Simulation summary

r2SCAN meta-GGA gives CaAg2SnF8 (space group P2/m) a n(Ag 4d) per atom summed over filled states of 10, an occupied Ag 4d band centre relative to the VBM of -0.87 eV, a n(Sn 5s) per atom summed over filled states of 0.6, an occupied Sn 5s band centre relative to the VBM of -8.51 eV, a n(Sn 5p) per atom summed over filled states of 0.7 and an occupied Sn 5p band centre relative to the VBM of -6.26 eV.